First-principles data

With HSE06 hybrid DFT, we obtain for Ag_{Au} (3-fold site) in Sr₃Au₄Al₂ [C2/m] (1 in every 12 substituted) a near-Fermi-level density of states (DOS, window half-width ≈ 0.4 eV) of 0.449 states/eV per atom.
With DFT (PBEsol), we obtain for ScMnGe [P4/nmm] a net spin moment of 0.71 μ_B/atom.
Calculations on the (100) surface of Sc₂RuZn₄ [P4/nmm] (10.0 Å thick film) with r2SCAN meta-GGA yield a surface energy σ of 1.58 J m-2.
With r²SCAN+SOC, we obtain for the (110) surface of Ca2PtAs2 [C2/m] (7.9 Å film) a near-Fermi-level density of states (DOS, window half-width ≈ 0.2 eV) of 0.465 states/eV per atom.
With r2SCAN meta-GGA, we obtain for Pd₂Au₂Al [I4/mmm] a cell volume per atom of 15.6 Å^3/atom.
Calculations on SrCuO₄ [P1̄] with DFT (PBEsol) (remark: doubtful: it relaxed to a cell whose proportions differ from the given one's by over 8%) yield a cell volume per atom of 13.0 Å^3/atom.
Calculations on Pt_{Co}× (next to 2 Co, 8 Cu and 2 Pt) in Co₂PtCu₅ [Cmmm] (simulation box of 32 atoms) with r2SCAN meta-GGA yield a mean outward relaxation of the nearest neighbours around the defect of 0.044 Å and a largest host-atom relaxation distance of 0.102 Å.
With DFT (PBEsol), we obtain for a neutral Al vacancy in LaCuAlSi2 [I-4m2] (25-atom cell, from the pure elements) an energy of formation of 0.67 eV.
Calculations on the (101) surface of La₂Ni₂Ag [P4/mbm] (8.5 Å thick film) with SevenNet-0 (machine-learned potential) yield a surface energy σ of 0.86 J m-2.
Calculations on S_{Se} (3-fold site) in a sheet of As₂Se₃ (1 in every 27 substituted) with MACE-MPA-0 (machine-learned potential) yield a ΔE_sub of 0.09 eV.
Calculations on Sn substituting for As in Y4AsSb3 [Cmmm] (1 in 4) with PET-OMAD-S (machine-learned potential) yield a ΔE_sub of 1.89 eV.
Calculations on the (100) surface of Na2PdSe2 [Cmc21] (7.4 Å film) with HSE06 hybrid DFT yield a conduction band minimum below the vacuum level of 3.03 eV.
With DFT (PBEsol), we obtain for TiPtAl₅ [P4/mmm] a near-Fermi-level density of states (DOS, window half-width ≈ 0.4 eV) of 0.505 states/eV per atom.
Calculations on Cd_{In} in ZrPdIn₂ [P4/mmm] (1 in every 16 substituted) with GAM yield a near-Fermi-level density of states (DOS, window half-width ≈ 0.4 eV) of 0.489 states/eV per atom.
Calculations on YNi₄Si [Cmmm] with r2SCAN meta-GGA yield a calculated Eg of 0.00 eV.
Calculations on the (110) surface of ScTiIrNi [F4̄3m] (8.8 Å thick film) with HSE06 hybrid DFT yield a near-Fermi-level density of states (DOS, window half-width ≈ 0.2 eV) of 0.541 states/eV per atom.
Calculations on the (010) surface of CaP₄ [P2₁/c] (7.7 Å thick film) with HISS yield an IP of 4.92 eV.
With DFT (PBEsol), we obtain for the (100) surface of SrNbO₃ [I4/mcm] (11.3 Å thick film) a surface energy σ of 1.38 J m-2.
Calculations on a neutral Rh-on-Ti antisite in TiRhCoIn [I-4m2] (32-atom cell) with DFT (PBEsol) yield a near-Fermi-level density of states (DOS, window half-width ≈ 0.4 eV) of 0.679 states/eV per atom, a M_tot per cell of 0.000 μB and a max. atomic spin moment ms of 1.131 μB.
Calculations on the (010) surface of In₃GaPSb₃ [Cm] (8.8 Å thick film) with r2SCAN meta-GGA yield a conduction band minimum below the vacuum level of 3.79 eV.
Calculations on Si_{Sn} in SnGe₉ [I4̄m2] (1 in every 5 substituted) with r²SCAN+SOC (remark: doubtful: it includes the strain energy of another functional's geometry) yield a ΔE_sub of -0.22 eV.
With DFT (PBEsol), we obtain for Nᵢ× in Co₂PtNi [P4/mmm] (32-atom host supercell, chemical potentials taken from the elemental phases) an energy of formation of 0.33 eV.
Calculations on V_{Sb}× (8-fold site) in Ba₇Sb₄O [C2/m] (36-atom host supercell, chemical potentials taken from the elemental phases) with DFT-LDA (remark: doubtful: it includes the strain energy of another functional's geometry) yield an energy of formation of 4.82 eV.
Calculations on the (110) surface of MnAgAl₂ [P4/mmm] (7.9 Å thick film) with DFT (PBEsol) (remark: doubtful) yield an electron spin polarization in an energy window around EF of -20.63 %.
Calculations on NaH₂I [P2₁/m] with PET-MAD-S 1.6+D3(BJ) (machine-learned potential) (remark: doubtful) yield a lowest zone-center optical phonon frequency (negative if imaginary) of 37.78 cm⁻¹.
With HSE06 hybrid DFT, we obtain for A15 Nb3Ge [Pm-3n] a near-Fermi-level density of states (DOS, window half-width ≈ 0.4 eV) of 0.925 states/eV per atom.
Calculations on Sn₂AsTe [P3̄m1] with r²SCAN+SOC yield a near-Fermi-level density of states (DOS, window half-width ≈ 0.4 eV) of 0.440 states/eV per atom.
Calculations on the (112̄0) surface of NaZr₂AsTe₂ [R3̄m] (5.9 Å thick film) with PET-OMat-S (machine-learned potential) yield a surface energy σ of 0.75 J m-2.
Calculations on MgCoGa2 [P21/c] with DFT (PBEsol) yield a near-Fermi-level density of states (DOS, window half-width ≈ 0.4 eV) of 0.386 states/eV per atom, an arithmetic mean of the Voigt and Reuss shear moduli of 58.94 GPa, a Young's modulus (Voigt–Reuss–Hill average) of 148.3 GPa, a νH of 0.258, a longitudinal acoustic velocity (polycrystalline average) of 5.373 km/s and a transverse acoustic velocity vT in polycrystalline form of 3.067 km/s.
With HSE06 hybrid DFT, we obtain for SrNiO₃ [R3̄m] a net spin moment of 0.00 μ_B/atom.
Calculations on Mn substituting for Sc in ScAl2Si2 [P-3m1] (16.7% Mn) with PBEsol+DMFT yield a largest local d moment surviving at long times in the paramagnet of 3.680 μB and a largest instantaneous d-electron local moment of 3.798 μB.
With DFT (PBEsol), we obtain for a neutral Al-on-Sb antisite (next to 3 Al and 1 Ga) in GaAl4PSb4 [Cm] (30-atom cell) (remark: doubtful) a M_tot per cell of 0.337 μB and a max. atomic spin moment ms of 0.049 μB.